formula & system & method & remark & result \\
\hline
Si(100)-(2×1), with one NH2 and one H on each dimer, and every NH2 on the same side of the row & Si atom (bonded to 4 Cl, and to N of the surface) of intact adsorbed SiCl4, coverage 0.85 per nm² & r2SCAN on r2SCAN+rVV10 geometries & - & ground-state q$_{Bader}$(Si) 2.89 e \\
amorphous Al$_{2}$O$_{3}$ with 7.2 F atoms/nm² & Si atom (bonded to H and 3 Cl) of intact adsorbed SiHCl3, coverage = 0.90/nm2 & r2SCAN on r2SCAN+rVV10 geometries & one small patch, and a learned potential made the glass; the surface is metastable, as it has a lower form; at best metastable, as a reacted form is lower & ground-state q$_{Bader}$(Si) 2.81 e; Si Bader charge (core-hole state, incl. hole charge) 2.16 e; extra electrons in the adsorbate's Bader volumes with the core hole relative to the ground state (overestimate of charge transfer) 0.07 \\
a-Ta$_{2}$O$_{5}$ with OH coverage of 4.7 nm⁻² & Si atom (bonded to N and 3 C) of intact adsorbed SiMe3(NMe2), coverage = 0.79/nm2 & r2SCAN on r2SCAN+rVV10 geometries & one small patch, and a learned potential made the glass; the surface is metastable, as it has a lower form; at best metastable, as a reacted form is lower & ground-state q$_{Bader}$(Si) 2.83 e; Si Bader charge (core-hole state, incl. hole charge) 2.05 e; extra electrons in the adsorbate's Bader volumes with the core hole relative to the ground state (overestimate of charge transfer) 0.11 \\
Si-for-Ta substitution in amorphous Ni$_{50}$Ta$_{50}$ & site-averaged & DFT-r2SCAN & a learned potential made the glass & net Bader charge of Si -0.51 e; Si Bader volume 15.4 Å3; magnetic moment of the silicon atom, m(Si) 0 Bohr magnetons; distance from Si to its nearest neighbor 2.29 Å \\
bare CoSi2(111), ending in a Si-Co-Si trilayer & surface Si atom (bonded to 3 Co and 3 Si, and to O of the adsorbate; 0.1 Å below the adsorbate-free surface's top heavy atom; one of 3 alike) beside intact adsorbed Ti(OMe)4, coverage 0.91 per nm² & r2SCAN on r2SCAN+rVV10 geometries & - & ground-state q$_{Bader}$(Si) 1.02 e; Si Bader charge (core-hole state, incl. hole charge) 0.16 e \\